{"compound": "the reaction Ir(Me-amd)(CO)2* → Ir(Me-amd)(CO)* + CO* on Ir(111) precovered with 7.4 Si per nm²", "system": "1.61 nm² cell, Me-amd: N,N'-dimethylacetamidinate", "method": "r2SCAN+rVV10//rev-vdW-DF2", "remark": "the same calculation in rev-vdW-DF2 missed its lab check on clean surfaces' barriers; the barrier may be far too high, as the path may not begin at the reactant's lowest pose; it binds differently on the clean surface", "energy of the transition state less that on the clean surface, both relative to the gas [eV]": 2.28}
{"compound": "the reaction NbF5* → NbF4* + F* on Si-terminated NbSi2(10-12) precovered with 9.8 H per nm²", "system": "1.53 nm² cell", "method": "r2SCAN+rVV10//rev-vdW-DF2", "remark": "the same calculation in rev-vdW-DF2 missed its lab check on clean surfaces' barriers; the layer rearranges into a higher form than its reference, and a lower one may exist; it binds differently on the clean surface", "energy of the transition state less that on the clean surface, both relative to the gas [eV]": 0.75}
{"compound": "AlCl3* → AlCl2* + Cl* step on Al/Ni-terminated NiAl(110) carrying 3.0 preadsorbed N,N'-dimethylacetamidinate (Me-amd) ligands per nm²", "system": "1.64 nm² cell, Me-amd: N,N'-dimethylacetamidinate", "method": "RPBE//rev-vdW-DF2", "remark": "the clean surface's cell may differ in width", "energy of the transition state less that on the clean surface, both relative to the gas [eV]": 2.54}
{"compound": "reaction Ru(PhEt)(chd)* + O* → Ru(cyclo[CH2CHCHCHCHCH])(PhEt)* + OH* on Ru(10-15) precovered with 5.9 O per nm²", "system": "1.69 nm² cell, PhEt: ethylbenzene, chd: 1,3-cyclohexadiene", "method": "optB88-vdW//rev-vdW-DF2", "remark": "the same calculation in rev-vdW-DF2 missed its lab check on clean surfaces' barriers; the barrier may be far too high, as the path may not begin at the reactant's lowest pose; the layer rearranges into a higher form than its reference, and a lower one may exist; the search may have missed a lower arrangement of the layer; a lower path, on which other bonds change too, may exist; the clean surface was searched harder than the layer; only an estimate, as no saddle converged; the clean surface's cell may differ in width", "energy of the transition state less that on the clean surface, both relative to the gas [eV]": 2.56}
{"compound": "SiH2Cl2* → SiHCl2* + H* step on Si-terminated TaSi2(10-12) at a N(CH3)2 precoverage of 3.9 nm⁻²", "system": "1.53 nm² cell", "method": "r2SCAN+rVV10//rev-vdW-DF2", "remark": "the same calculation in rev-vdW-DF2 missed its lab check on clean surfaces' barriers; the layer rearranges into a higher form than its reference, and a lower one may exist; getting through the layer probably has a higher barrier; it binds differently on the clean surface", "energy of the transition state less that on the clean surface, both relative to the gas [eV]": 0.70}
{"compound": "HCHO* → HCO* + H* on Mo(110) already carrying 1.7 × 10¹⁴ C6H6/cm²", "system": "1.75 nm² cell", "method": "optB88-vdW//rev-vdW-DF2", "remark": "the same calculation in rev-vdW-DF2 missed its lab check on clean surfaces' barriers; the clean surface's cell may differ in width", "energy of the transition state less that on the clean surface, both relative to the gas [eV]": -0.03}
{"compound": "Cu(hfac)(cod)(ads) → Cu(cyclo[CH2CH2CHCHCH2CHCHCH])(hfac)(ads) + H(ads) on Al-terminated θ-CuAl2(001) bearing 3.8 CH3 per square nanometre", "system": "1.83 nm² cell, cod: 1,5-cyclooctadiene, hfac: hexafluoroacetylacetonate", "method": "rev-vdW-DF2", "remark": "this method missed its lab check on clean surfaces' barriers; the surface itself rearranges; the search may have missed a lower arrangement of the layer; the clean surface's value is doubtful", "energy of the transition state less that on the clean surface, both relative to the gas [eV]": 0.32}
{"compound": "dissociation of adsorbed CH3CH(CH3)OH into CH3CH(CH2)OH* and H* on Rh(111) bearing 1.3 hexafluoroacetylacetonate per nm²", "system": "1.57 nm² cell, hfac: hexafluoroacetylacetonate", "method": "RPBE//rev-vdW-DF2", "remark": "the clean surface's cell may differ in width", "energy of the transition state less that on the clean surface, both relative to the gas [eV]": -0.36}
{"compound": "the reaction Si2Cl6* → 2 SiCl3* on Ni/Si-terminated NiSi(111) precovered with 1.7 CH2CHCH2 per nm²", "system": "1.16 nm² cell", "method": "optB88-vdW//rev-vdW-DF2", "remark": "the same calculation in rev-vdW-DF2 missed its lab check on clean surfaces' barriers; the layer rearranges into a higher form than its reference, and a lower one may exist; DFT didn't follow the whole path; the clean surface's value is doubtful; it binds differently on the clean surface", "energy of the transition state less that on the clean surface, both relative to the gas [eV]": 0.33}
{"compound": "SiCl4* dissociation to SiCl3* and Cl* on the Co/Si-terminated CoSi(100) surface at a preadsorbed PF3 coverage of 3.4 nm⁻²", "system": "1.17 nm² cell", "method": "RPBE//rev-vdW-DF2", "remark": "DFT didn't follow the whole path", "energy of the transition state less that on the clean surface, both relative to the gas [eV]": 0.52}
{"compound": "the reaction SiHCl3* → SiCl3* + H* on Si-terminated Mo3Si(110) precovered with 8.9 Cl per nm²", "system": "1.35 nm² cell", "method": "rev-vdW-DF2", "remark": "this method missed its lab check on clean surfaces' barriers; the layer rearranges into a higher form than its reference, and a lower one may exist; DFT didn't follow the whole path; it binds differently on the clean surface; the clean surface's value is doubtful", "energy of the transition state less that on the clean surface, both relative to the gas [eV]": 2.77}
{"compound": "the reaction Mo((CH3)3CN)2(N(CH3)2)2* → Mo((CH3)3CN)2(CH3NCH2)(N(CH3)2)* + H* on Si-terminated tetragonal MoSi2(112) precovered with 3.6 I per nm²", "system": "1.65 nm² cell", "method": "optB88-vdW//rev-vdW-DF2", "remark": "the same calculation in rev-vdW-DF2 missed its lab check on clean surfaces' barriers; it binds differently on the clean surface", "energy of the transition state less that on the clean surface, both relative to the gas [eV]": 0.75}
{"compound": "reaction Ru(acac)3* → Ru(CH3C(O)CC(CH3)O)(acac)2* + H* on Al-terminated RuAl(100) precovered with 22.3 Ru per nm²", "system": "1.61 nm² cell, acac: acetylacetonate", "method": "optB88-vdW//rev-vdW-DF2", "remark": "the same calculation in rev-vdW-DF2 missed its lab check on clean surfaces' barriers; the search may have missed a lower arrangement of the layer; it binds differently on the clean surface", "energy of the transition state less that on the clean surface, both relative to the gas [eV]": -4.22}
{"compound": "SiH3Cl* dissociation into SiH2Cl* and H* on Si-terminated CoSi2(111) with 5.4 preadsorbed Co atoms per nm²", "system": "1.12 nm² cell", "method": "optB88-vdW//rev-vdW-DF2", "remark": "the same calculation in rev-vdW-DF2 missed its lab check on clean surfaces' barriers; it binds differently on the clean surface; DFT didn't follow the whole path; the clean surface's value is doubtful; the top lies below the separated reactants or products", "energy of the transition state less that on the clean surface, both relative to the gas [eV]": -2.23}
{"compound": "reaction Ni(CH2CHCH2)(Cp)* → Ni(Cp)* + CH2CHCH2* on Ni-terminated δ-Ni2Si(100) (axes b < a < c) precovered with 3.8 Cl per nm²", "system": "1.05 nm² cell", "method": "rev-vdW-DF2", "remark": "this method missed its lab check on clean surfaces' barriers; the barrier may be too high, as the path starts above the reactants' lowest state; the layer rearranges into a higher form than its reference, and a lower one may exist; the clean surface's value is doubtful", "energy of the transition state less that on the clean surface, both relative to the gas [eV]": 1.27}
{"compound": "the reaction Ni(CH2CHCH2)2* → Ni(CH2CHCH2)(CH2CCH2)* + H* on Si-terminated NiSi2(111) precovered with 15.6 Ni per nm²", "system": "1.15 nm² cell", "method": "optB88-vdW//rev-vdW-DF2", "remark": "the same calculation in rev-vdW-DF2 missed its lab check on clean surfaces' barriers; it binds differently on the clean surface", "energy of the transition state less that on the clean surface, both relative to the gas [eV]": 0.17}
{"compound": "elementary step HCl* → Cl* + H* on the (110) surface of IrAl terminated by both Al and Ir, pre-covered with 7.8 Cl per nm²", "system": "1.02 nm² cell", "method": "RPBE//rev-vdW-DF2", "remark": "the barrier may be too high, as the path starts above the reactants' lowest state; the layer rearranges into a higher form than its reference, and a lower one may exist; the clean surface's value is doubtful", "energy of the transition state less that on the clean surface, both relative to the gas [eV]": 1.23}